PBEsol+DMFT run on MnSe (11-20) [P6₃/mmc], t_film = 5.6 Å (remark: not the ground state) finished: calculated E_gap = 0.00 eV; vs experiment: bulk MnSe (NaCl type, Fm-3m): band gap 2.5 eV
HSE06 hybrid DFT run on MoVC2 [P-3m1], (10-10) surface, 9.9 Å film finished: calculated E_gap = 0.00 eV
DFT (PBEsol) run on Co₂Ni₃PtSi₆ [Pm] finished: calculated E_gap = 0.00 eV
v2-sregTM run on Mg2Rh [I4/mmm], (110) surface, 11.2 Å film finished: calculated E_gap = 0.00 eV
r2SCAN meta-GGA run on Y₃Zn₂Ga (11-20) [P-3m1], t_film = 10.0 Å finished: calculated E_gap = 0.00 eV
r²SCAN+D3(BJ) run on Sr₂Cu₃O₅ [Cmmm] finished: calculated E_gap = 0.00 eV
HSE06 hybrid DFT run on HgZn₃Se₄ (11-20) [P3m1], t_film = 6.1 Å finished: calculated E_gap = 2.66 eV
HSE06 hybrid DFT run on ScAu₅ (10-10) [P-62m], t_film = 8.6 Å finished: calculated E_gap = 0.00 eV
HISS run on AgCuAl₄ [P3m1] finished: calculated E_gap = 0.00 eV
DFT (PBEsol) run on LaHS₂ [P2₁/m] finished: calculated E_gap = 2.26 eV
HSEsol run on Ca₄S₃ (11-20) [R-3m], t_film = 9.9 Å finished: calculated E_gap = 0.00 eV
BEEF-vdW run on CuAgIn₂Sb₂S₈ [Imm2] finished: calculated E_gap = 0.00 eV
PBEsol+DMFT run on Co5Ni3 [Cmmm] finished: calculated E_gap = 0.00 eV
DFT-LDA run on Sc₂Ti₂Sn₂O [I4/mmm] finished: calculated E_gap = 0.00 eV
HSE12 run on WPd₄Au (110) [Pmmm], t_film = 4.5 Å finished: calculated E_gap = 0.00 eV
HSE12s+SOC run on In₄AlP₂Sb₃ (100) [C2], t_film = 14.6 Å finished: calculated E_gap = 1.24 eV